Relaxed structures from a DFT study of the Ga vacancy at the As core of the Lomer edge dislocation in GaAs (F-43m)

They can include metastable forms and reference structures, such as a clean host or a free molecule. Learned potentials proposed many of the starting structures, and made any amorphous part.

The defect in the dipole's cell (As280Ga279, charge -3), relaxed in r2SCAN:
559
Lattice="19.9079 -20.1493 -2.0116 19.9108 20.1493 1.9971 0 0 16.0337" pbc="T T T"
Ga 19.926 -17.995 -0.006
As 22.033 -16.564 -0.008
As 18.05 -16.509 -0.006
Ga 24.428 -12.281 -0.009
Ga 20.43 -12.248 -0.005
Ga 16.528 -12.139 0.004
As 26.51 -10.883 -0.01
As 18.525 -10.754 -0.007
As 22.45 -10.811 -0.009
As 10.616 -10.719 0.001
As 14.603 -10.71 0.004
Ga 8.634 -6.695 0.003
Ga 12.596 -6.694 0.001
Ga 16.495 -6.574 -0.005
Ga 20.371 -6.475 -0.008
Ga 24.386 -6.462 -0.009
Ga 28.474 -6.371 -0.011
Ga 32.577 -6.372 -0.012
As 10.615 -5.371 -0.003
As 6.731 -5.232 -0.002
As 14.5 -5.232 -0.004
As 18.354 -5.042 -0.007
As 22.323 -5.026 -0.008
As 26.363 -4.969 -0.008
As 34.687 -4.97 -0.01
As 30.525 -4.851 -0.01
Ga 9.398 -1.243 -0.004
Ga 11.834 -1.243 -0.003
Ga 5.545 -0.826 -0.001
Ga 15.685 -0.826 -0.006
Ga 1.526 -0.741 0
Ga 19.705 -0.741 -0.006
Ga 23.752 -0.687 -0.007
Ga 37.299 -0.687 -0.012
Ga 27.859 -0.59 -0.008
Ga 33.193 -0.59 -0.011
Ga 12.618 -12.084 0.125
As 19.541 -19.402 1.997
Ga 18.251 -15.087 1.997
Ga 22.241 -15.136 1.996
As 20.311 -13.672 1.996
As 24.34 -13.736 1.995
As 16.438 -13.519 1.998
Ga 10.615 -9.382 2
Ga 14.621 -9.36 1.998
Ga 18.526 -9.362 1.998
Ga 22.455 -9.364 1.995
Ga 26.502 -9.389 1.994
Ga 30.525 -9.398 1.993
As 8.612 -8.036 2.001
As 12.618 -8.035 1.999
As 16.57 -7.941 1.998
As 20.47 -7.899 1.997
As 24.466 -7.926 1.995
As 28.513 -7.872 1.994
Ga 10.615 -4.039 2
Ga 6.844 -3.871 2.001
Ga 14.388 -3.871 1.999
Ga 18.166 -3.628 1.997
Ga 22.145 -3.59 1.996
Ga 26.243 -3.503 1.995
Ga 34.808 -3.503 1.992
Ga 30.526 -3.344 1.991
As 8.791 -2.517 2
As 12.44 -2.518 2.001
As 5.118 -2.219 2.003
As 16.112 -2.218 1.998
As 20.055 -2.15 1.997
As 24.071 -2.113 1.997
As 36.979 -2.113 1.992
As 28.239 -2.007 1.997
As 32.812 -2.007 1.995
Ga 8.176 1.908 2.002
Ga 13.056 1.908 1.999
Ga 4.041 2.1 2.004
Ga 17.191 2.1 1.998
Ga 21.215 2.155 1.998
Ga 25.181 2.23 2
Ga 35.871 2.23 1.993
Ga 28.898 2.819 1.994
Ga 32.153 2.818 1.992
As 10.616 3.105 2.001
As 6.234 3.467 2.002
As 14.997 3.467 1.999
As 19.107 3.585 1.999
As 23.09 3.639 1.999
As 26.797 3.958 2.018
As 34.254 3.958 2.015
Ga 8.599 7.72 2.001
Ga 12.635 7.72 2
Ga 16.714 7.868 1.999
Ga 20.712 7.901 2
Ga 24.614 8.01 2.006
As 10.617 9.243 2.001
As 14.631 9.266 2
As 18.691 9.337 1.999
As 22.617 9.396 1.996
As 26.54 9.436 2.006
Ga 24.647 13.575 1.997
Ga 16.757 13.686 2
Ga 20.77 13.674 1.998
As 18.819 15.123 1.998
As 22.788 15.107 1.997
Ga 28.527 8.064 2.124
As 30.526 4.492 2.292
Ga 12.616 -12.084 3.873
Ga 19.926 -17.994 4
As 22.033 -16.564 3.999
As 18.05 -16.509 3.999
Ga 24.428 -12.281 3.998
Ga 20.43 -12.248 3.998
Ga 16.528 -12.139 3.992
As 26.51 -10.882 3.998
As 18.524 -10.754 4.002
As 22.45 -10.811 3.999
As 10.615 -10.719 4
As 14.601 -10.711 3.992
Ga 8.634 -6.695 4
Ga 12.596 -6.694 3.998
Ga 16.496 -6.574 4.001
Ga 20.372 -6.475 4
Ga 24.387 -6.461 3.999
Ga 28.475 -6.369 3.998
Ga 32.576 -6.369 3.997
As 10.615 -5.371 4.004
As 6.73 -5.232 4.005
As 14.5 -5.232 4.003
As 18.354 -5.042 4.001
As 22.323 -5.025 4
As 26.365 -4.967 3.998
As 34.686 -4.967 3.996
As 30.525 -4.847 3.997
Ga 9.398 -1.242 4.004
Ga 11.833 -1.243 4.004
Ga 5.545 -0.826 4.007
Ga 15.685 -0.825 4.002
Ga 1.525 -0.74 4.008
Ga 19.707 -0.74 4.001
Ga 23.757 -0.682 4
Ga 37.294 -0.682 3.995
Ga 27.876 -0.569 3.999
Ga 33.176 -0.568 3.995
As 7.746 0.525 4.006
As 13.484 0.526 4.003
As 3.67 0.693 4.008
As 17.561 0.693 4.001
As 21.598 0.747 4.001
As 25.646 0.824 4.001
As 35.405 0.826 3.994
As 29.287 1.405 3.999
As 31.763 1.405 3.997
Ga 10.616 4.633 4.005
Ga 6.396 4.912 4.006
Ga 14.837 4.912 4.003
Ga 18.9 5.013 4.002
Ga 22.891 5.061 4.001
Ga 26.806 5.413 4
Ga 34.245 5.415 3.995
As 8.58 6.213 4.005
As 12.653 6.213 4.004
As 16.8 6.413 4.003
As 20.83 6.476 4.002
As 24.702 6.63 4
As 28.851 6.615 4
As 32.199 6.616 3.995
Ga 14.64 10.76 4.004
Ga 18.687 10.785 4.003
Ga 22.616 10.788 4
Ga 26.52 10.788 3.999
As 16.676 12.223 4.004
As 20.671 12.25 4.002
As 24.572 12.208 4
As 12.629 12.277 4.005
Ga 22.975 16.52 4.001
Ga 18.997 16.559 4.002
As 21.087 17.999 4.001
As 30.524 4.493 5.702
Ga 28.525 8.065 5.874
As 19.543 -19.403 6.004
Ga 18.268 -15.091 6
Ga 22.245 -15.139 6.003
As 20.318 -13.672 6.003
As 24.341 -13.736 6.003
As 16.459 -13.516 6.002
Ga 10.615 -9.37 5.98
Ga 14.611 -9.363 5.987
Ga 18.524 -9.362 6.004
Ga 22.453 -9.364 6.003
Ga 26.502 -9.39 6.002
Ga 30.525 -9.398 6.001
As 8.613 -8.031 6.006
As 12.617 -8.03 6.004
As 16.564 -7.946 6.003
As 20.468 -7.899 6.005
As 24.465 -7.926 6.003
As 28.513 -7.873 6.001
Ga 10.615 -4.039 6.006
Ga 6.844 -3.871 6.008
Ga 14.388 -3.871 6.006
Ga 18.166 -3.628 6.005
Ga 22.145 -3.59 6.004
Ga 26.243 -3.503 6.002
Ga 34.808 -3.503 6
Ga 30.526 -3.344 6.003
As 8.791 -2.517 6.008
As 12.44 -2.518 6.009
As 5.119 -2.219 6.011
As 16.112 -2.219 6.006
As 20.055 -2.15 6.005
As 24.071 -2.113 6.003
As 36.979 -2.112 5.997
As 28.239 -2.007 6
As 32.812 -2.006 5.997
Ga 8.176 1.908 6.01
Ga 13.056 1.908 6.007
Ga 4.041 2.1 6.012
Ga 17.191 2.1 6.005
Ga 21.214 2.154 6.004
Ga 25.18 2.229 6.002
Ga 35.87 2.231 5.995
Ga 28.898 2.819 6.004
Ga 32.152 2.819 6.001
As 10.616 3.105 6.008
As 6.235 3.467 6.01
As 14.997 3.466 6.007
As 19.107 3.585 6.005
As 23.09 3.639 6.004
As 26.796 3.957 5.98
As 34.253 3.959 5.976
Ga 8.599 7.72 6.009
Ga 12.635 7.72 6.008
Ga 16.714 7.868 6.007
Ga 20.712 7.901 6.003
Ga 24.613 8.01 5.993
As 10.617 9.244 6.009
As 14.631 9.267 6.008
As 18.691 9.338 6.007
As 22.616 9.396 6.005
As 26.539 9.437 5.994
Ga 24.646 13.575 6.003
Ga 16.755 13.688 6.007
Ga 20.77 13.674 6.006
As 18.819 15.124 6.006
As 22.787 15.107 6.005
Ga 30.525 5.468 7.871
Ga 19.931 -18 8.008
As 22.035 -16.564 8.008
As 18.058 -16.509 8.007
Ga 24.427 -12.282 8.007
Ga 20.43 -12.249 8.007
Ga 16.531 -12.146 8.004
Ga 12.617 -12.013 7.981
As 26.51 -10.883 8.006
As 18.523 -10.754 8.01
As 22.449 -10.811 8.007
As 10.615 -10.681 8.008
As 14.621 -10.689 8.005
Ga 8.635 -6.692 8.009
Ga 12.596 -6.692 8.007
Ga 16.493 -6.577 8.007
Ga 20.37 -6.475 8.008
Ga 24.385 -6.463 8.007
Ga 28.474 -6.372 8.006
Ga 32.577 -6.372 8.005
As 10.615 -5.37 8.012
As 6.73 -5.231 8.013
As 14.5 -5.232 8.011
As 18.352 -5.044 8.009
As 22.322 -5.026 8.008
As 26.363 -4.97 8.005
As 34.687 -4.97 8.003
As 30.525 -4.851 8.005
Ga 9.398 -1.243 8.013
Ga 11.834 -1.244 8.013
Ga 5.545 -0.826 8.015
Ga 15.685 -0.826 8.01
Ga 1.526 -0.741 8.016
Ga 19.705 -0.741 8.009
Ga 23.752 -0.688 8.007
Ga 37.299 -0.687 8.001
Ga 27.858 -0.591 8.005
Ga 33.193 -0.589 8.002
As 7.747 0.525 8.014
As 13.483 0.525 8.011
As 3.671 0.693 8.016
As 17.56 0.693 8.009
As 21.597 0.746 8.008
As 25.642 0.821 8.006
As 35.409 0.823 7.999
As 29.288 1.382 7.988
As 31.762 1.382 7.985
Ga 10.616 4.632 8.013
Ga 6.397 4.911 8.014
Ga 14.836 4.911 8.011
Ga 18.895 5.011 8.009
Ga 22.872 5.058 8.004
Ga 26.713 5.316 7.985
Ga 34.338 5.316 7.982
As 8.58 6.213 8.013
As 12.653 6.213 8.012
As 16.799 6.412 8.011
As 20.822 6.477 8.009
As 24.681 6.633 8.003
As 28.554 6.831 7.973
As 32.496 6.831 7.97
Ga 14.64 10.76 8.012
Ga 18.688 10.785 8.01
Ga 22.617 10.787 8.007
Ga 26.53 10.786 7.989
As 16.676 12.223 8.011
As 20.673 12.25 8.01
As 24.577 12.203 8.005
As 12.629 12.277 8.012
Ga 22.975 16.52 8.009
Ga 18.997 16.559 8.01
As 21.087 17.999 8.009
As 19.544 -19.404 10.014
Ga 18.273 -15.094 10.013
Ga 22.246 -15.14 10.012
As 20.319 -13.672 10.013
As 24.341 -13.737 10.011
As 16.464 -13.516 10.015
Ga 10.615 -9.355 10.017
Ga 14.616 -9.354 10.015
Ga 18.525 -9.363 10.014
Ga 22.453 -9.365 10.012
Ga 26.501 -9.391 10.01
Ga 30.525 -9.399 10.01
As 8.61 -8.025 10.018
As 12.62 -8.024 10.016
As 16.568 -7.942 10.015
As 20.468 -7.9 10.013
As 24.465 -7.927 10.011
As 28.512 -7.875 10.01
Ga 10.615 -4.039 10.017
Ga 6.844 -3.872 10.018
Ga 14.387 -3.872 10.016
Ga 18.164 -3.631 10.013
Ga 22.142 -3.592 10.012
Ga 26.237 -3.511 10.01
Ga 34.813 -3.511 10.008
Ga 30.526 -3.354 10.011
As 8.791 -2.517 10.017
As 12.44 -2.519 10.017
As 5.119 -2.22 10.02
As 16.111 -2.219 10.014
As 20.052 -2.151 10.013
As 24.068 -2.115 10.011
As 36.981 -2.115 10.006
As 28.235 -2.017 10.008
As 32.815 -2.017 10.005
Ga 8.176 1.907 10.018
Ga 13.055 1.907 10.015
Ga 4.042 2.098 10.02
Ga 17.19 2.098 10.014
Ga 21.209 2.149 10.012
Ga 25.156 2.213 10.01
Ga 35.895 2.214 10.003
Ga 28.808 2.691 10.004
Ga 32.242 2.691 10.002
As 10.616 3.105 10.017
As 6.235 3.467 10.018
As 14.997 3.466 10.016
As 19.105 3.585 10.014
As 23.082 3.639 10.012
As 26.782 3.945 10.003
As 34.268 3.945 10
As 30.525 4.301 9.983
Ga 8.599 7.72 10.018
Ga 12.635 7.72 10.016
Ga 16.714 7.867 10.015
Ga 20.712 7.9 10.012
Ga 24.609 8.003 10.006
Ga 28.524 8.136 9.981
As 10.617 9.243 10.017
As 14.632 9.266 10.016
As 18.692 9.337 10.015
As 22.618 9.395 10.012
As 26.519 9.459 10.007
Ga 24.649 13.572 10.008
Ga 16.757 13.687 10.015
Ga 20.771 13.674 10.014
As 18.82 15.124 10.014
As 22.79 15.105 10.013
Ga 19.931 -18 12.019
As 22.035 -16.564 12.017
As 18.058 -16.509 12.02
Ga 24.427 -12.282 12.016
Ga 20.43 -12.249 12.019
Ga 16.532 -12.146 12.025
As 26.509 -10.883 12.015
As 18.524 -10.754 12.019
As 22.449 -10.811 12.016
As 10.615 -10.681 12.026
As 14.622 -10.689 12.024
Ga 8.635 -6.692 12.028
Ga 12.596 -6.691 12.025
Ga 16.493 -6.577 12.023
Ga 20.37 -6.476 12.017
Ga 24.384 -6.464 12.016
Ga 28.473 -6.374 12.014
Ga 32.578 -6.375 12.014
As 10.615 -5.37 12.022
As 6.731 -5.231 12.023
As 14.5 -5.231 12.021
As 18.352 -5.044 12.018
As 22.321 -5.027 12.017
As 26.362 -4.972 12.015
As 34.688 -4.973 12.013
As 30.525 -4.856 12.014
Ga 9.398 -1.243 12.021
Ga 11.833 -1.244 12.022
Ga 5.546 -0.827 12.024
Ga 15.684 -0.826 12.019
Ga 1.528 -0.743 12.024
Ga 19.704 -0.742 12.018
Ga 23.748 -0.693 12.017
Ga 37.303 -0.692 12.011
Ga 27.844 -0.612 12.015
Ga 33.207 -0.612 12.012
As 7.747 0.525 12.023
As 13.483 0.525 12.02
As 3.671 0.692 12.025
As 17.559 0.693 12.018
As 21.595 0.745 12.017
As 25.637 0.82 12.017
As 35.414 0.821 12.011
As 29.285 1.357 12.015
As 31.766 1.357 12.013
Ga 10.616 4.632 12.021
Ga 6.397 4.911 12.023
Ga 14.836 4.91 12.02
Ga 18.895 5.009 12.019
Ga 22.868 5.054 12.018
Ga 26.697 5.302 12.016
Ga 34.355 5.302 12.013
Ga 30.526 5.562 12.014
As 8.58 6.213 12.022
As 12.653 6.213 12.021
As 16.799 6.412 12.02
As 20.822 6.477 12.018
As 24.677 6.633 12.016
As 28.524 6.841 12.016
As 32.527 6.842 12.013
Ga 14.641 10.758 12.02
Ga 18.689 10.784 12.019
Ga 22.617 10.786 12.017
Ga 26.525 10.795 12.017
As 16.677 12.222 12.019
As 20.673 12.249 12.018
As 24.573 12.208 12.016
As 12.63 12.274 12.02
Ga 22.978 16.518 12.018
Ga 19 16.557 12.019
As 21.089 17.998 12.017
Ga 12.618 -12.012 12.05
As 19.543 -19.403 14.024
Ga 18.269 -15.091 14.027
Ga 22.246 -15.139 14.022
As 20.319 -13.672 14.023
As 24.342 -13.736 14.02
As 16.46 -13.516 14.028
Ga 14.612 -9.362 14.042
Ga 18.524 -9.362 14.025
Ga 22.453 -9.364 14.021
Ga 26.501 -9.391 14.019
Ga 30.525 -9.399 14.019
As 8.613 -8.031 14.03
As 12.617 -8.03 14.028
As 16.565 -7.946 14.027
As 20.468 -7.899 14.021
As 24.465 -7.927 14.02
As 28.512 -7.875 14.019
Ga 10.615 -4.039 14.028
Ga 6.844 -3.872 14.028
Ga 14.387 -3.872 14.026
Ga 18.166 -3.629 14.022
Ga 22.143 -3.592 14.021
Ga 26.238 -3.511 14.02
Ga 34.813 -3.511 14.018
Ga 30.526 -3.354 14.017
As 8.791 -2.517 14.026
As 12.44 -2.518 14.026
As 5.119 -2.22 14.028
As 16.112 -2.219 14.023
As 20.054 -2.15 14.022
As 24.069 -2.115 14.022
As 36.981 -2.115 14.017
As 28.235 -2.017 14.023
As 32.815 -2.017 14.02
Ga 8.176 1.907 14.027
Ga 13.055 1.908 14.024
Ga 4.042 2.098 14.029
Ga 17.19 2.098 14.023
Ga 21.209 2.149 14.023
Ga 25.157 2.213 14.025
Ga 35.895 2.214 14.019
Ga 28.809 2.691 14.026
Ga 32.243 2.691 14.024
As 10.616 3.105 14.026
As 6.235 3.467 14.027
As 14.997 3.466 14.024
As 19.105 3.585 14.024
As 23.082 3.639 14.024
As 26.783 3.945 14.028
As 34.268 3.945 14.025
As 30.526 4.301 14.045
Ga 8.599 7.72 14.026
Ga 12.635 7.719 14.025
Ga 16.715 7.867 14.024
Ga 20.712 7.9 14.024
Ga 24.61 8.003 14.027
Ga 28.525 8.136 14.05
As 10.617 9.243 14.026
As 14.632 9.266 14.025
As 18.692 9.337 14.024
As 22.618 9.395 14.021
As 26.52 9.459 14.026
Ga 24.649 13.572 14.024
Ga 16.758 13.685 14.024
Ga 20.771 13.673 14.023
As 18.82 15.123 14.023
As 22.79 15.104 14.023
Ga 10.616 -9.37 14.054
As 7.747 0.525 16.032
As 13.484 0.526 16.028
As 3.671 0.693 16.034
As 17.56 0.693 16.027
As 21.597 0.746 16.027
As 25.643 0.822 16.029
As 35.409 0.822 16.023
As 29.289 1.383 16.043
As 31.762 1.382 16.041
Ga 10.616 4.632 16.03
Ga 6.397 4.911 16.032
Ga 14.836 4.911 16.029
Ga 18.896 5.011 16.028
Ga 22.873 5.058 16.031
Ga 26.714 5.316 16.047
Ga 34.338 5.316 16.044
As 8.58 6.213 16.031
As 12.653 6.213 16.03
As 16.799 6.412 16.029
As 20.823 6.477 16.028
As 24.681 6.633 16.03
Ga 14.641 10.758 16.029
Ga 18.689 10.784 16.029
Ga 22.618 10.787 16.028
Ga 26.531 10.785 16.044
As 16.677 12.222 16.029
As 20.673 12.249 16.026
As 24.577 12.202 16.029
As 12.63 12.274 16.03
Ga 22.976 16.52 16.026
Ga 19 16.557 16.027
As 21.088 17.999 16.026
As 28.555 6.83 16.059
As 32.497 6.832 16.056
Ga 30.527 5.468 16.157
